Computed values

Crystal, Space group, System, Functional, Result
WSeTe, P6₃mc, "two-dimensional crystal, 3 layers thick", PBE+D3(BJ), energy of cleavage 0.70 J/m²
GaAl₃As₄ (112̄0) surface, R3m, 6.0 Å slab, PBE+D3, EA 4.89 eV